Computed values

Pt3PdGe2Si2 in #6 ([001] axis strained uniaxially by -0.8%) was studied in LDA, where its near-Fermi-level density of states (DOS, window half-width ≈ 0.2 eV) equals 0.251 states/eV per atom.
Within WC, TiVC2 in #166 (cell parameters taken from TiTaC2) is found to have a near-Fermi-level density of states (DOS, window half-width ≈ 0.2 eV) of 0.458 states/eV per atom.
Within WC, PtPdNi2Ge4 in Pm (+2% biaxial strain in the (001) plane, other dimensions held) (remark: doubtful: the average over energy may be far from the value at the Fermi level itself, and can even change the other way) is found to have a near-Fermi-level density of states (DOS, window half-width ≈ 0.2 eV) of 0.315 states/eV per atom.
Ca3Hg2 in P4/mbm (+1.5% biaxial strain in the (110) plane, other dimensions held) was studied in PBE+D3(BJ), where its near-Fermi-level density of states (DOS, window half-width ≈ 0.2 eV) equals 0.790 states/eV per atom.
Ga4SbP4As in #160 was studied in LDA, where its near-Fermi-level density of states (DOS, window half-width ≈ 0.2 eV) equals 0.298 states/eV per atom.
Within rVV10, WSnSe4 in #156 is found to have a near-Fermi-level density of states (DOS, window half-width ≈ 0.2 eV) of 0.326 states/eV per atom.
Within PBEsol, face-centered cubic platinum (12 GPa) is found to have a near-Fermi-level density of states (DOS, window half-width ≈ 0.2 eV) of 1.681 states/eV per atom and an avg. Fermi velocity v_F of 4.560 10⁵ m/s.
Within PW91, Ag6ZnSn in #25 is found to have a near-Fermi-level density of states (DOS, window half-width ≈ 0.2 eV) of 0.335 states/eV per atom.
Within AM05, rocksalt gallium monoarsenide is found to have a near-Fermi-level density of states (DOS, window half-width ≈ 0.2 eV) of 0.576 states/eV per atom and an avg. Fermi velocity v_F of 9.277 10⁵ m/s.
Within r²SCAN, Ni3PdGeSi3 in #6 (cell parameters taken from Pt3PdGeSi3) is found to have a near-Fermi-level density of states (DOS, window half-width ≈ 0.2 eV) of 0.299 states/eV per atom.
EuCdZnP2 in #156 (+3% (11-20) biaxial strain, out-of-plane dimension fixed) was studied in PW91 (remark: doubtful), where its near-Fermi-level density of states (DOS, window half-width ≈ 0.2 eV) equals 0.281 states/eV per atom and its spin polarisation near the Fermi level equals 85.34 %.
InCu3O2 in #166 (+1.6% (0001) biaxial strain, out-of-plane dimension fixed) was studied in PBEsol, where its near-Fermi-level density of states (DOS, window half-width ≈ 0.2 eV) equals 0.061 states/eV per atom, its strain energy per atom equals 2.130 meV per atom and its average in-plane stress (tensile positive) equals 1.672 GPa.
Within PBE, MoAl2 in #139 is found to have a near-Fermi-level density of states (DOS, window half-width ≈ 0.2 eV) of 0.935 states/eV per atom and an avg. Fermi velocity v_F of 3.030 10⁵ m/s.
AuAg2Sb3 in #42 was studied in PBE, where its near-Fermi-level density of states (DOS, window half-width ≈ 0.2 eV) equals 0.435 states/eV per atom.
SiMoO5 in #38 was studied in r²SCAN, where its near-Fermi-level density of states (DOS, window half-width ≈ 0.2 eV) equals 0.161 states/eV per atom.
Within AM05, GeSiCSn in #8 (20 GPa) is found to have a near-Fermi-level density of states (DOS, window half-width ≈ 0.2 eV) of 0.289 states/eV per atom.